Computed values

- VZn3Cu2 (P4/mmm, no. 123): DFT-PBEsol V/N 13 Å³ per atom
- RuB (P63/mmc): DFT-r2SCAN (remark: without LO-TO splitting) top zone-centre optical mode 550 cm^-1